Computed values

## CaCuSn (P4/nmm), (100) surface, 4.4 Å film
DFT-r2SCAN results
vacuum work function: 3.5 eV

## Ge2 Ni1 Pt1 (010) (P2₁/m), 5.4 Å thick
DFT-r2SCAN results
vacuum work function: 4.7 eV

## Ag6 La1 Sr2, (101̄0)-cut slab, t_film ≈ 14 Å, surface ∥ parent {11-20}_hex
vdW-DF3-opt1 results
vacuum work function: 3.5 eV

## Ag4 Al1 Zn5 (110) (P4/mmm), 3.9 Å thick
DFT (LDA) results
vacuum work function: 4.6 eV

## Fe5 Ni1 Pt4 (110) (Pmmm), 4.3 Å thick
DFT-r2SCAN results
vacuum work function: 4.8 eV

## Mg5VRh6 (Cmmm), (010) surface, 19.4 Å film
r2SCAN+rVV10 results
vacuum work function: 4.1 eV

## LaAu2GaSi (P4/nmm), (100) surface, 8.7 Å film
DFT-HSE06 results
vacuum work function: 4.2 eV

## Au1 Ru2 Y3 (110) (P4/mmm), 12.0 Å thick
DFT-HSE06 results
vacuum work function: 3.5 eV

## In1 Ir2 W1 (110) (P4/mmm), 12.1 Å thick
DFT (LDA) results
vacuum work function: 4.6 eV

## Hf1 Ni1 Pd1 (110) (I4mm), 9.3 Å thick
v2-sregTM results
vacuum work function: 4.4 eV

## CaCl2-type PtO₂ (100), 6.7 Å thick
DFT (LDA) results
vacuum work function: 7.0 eV

## La1 Sb2 (100) (P4/nmm), 9.0 Å thick
DFT-PBEsol results
vacuum work function: 3.2 eV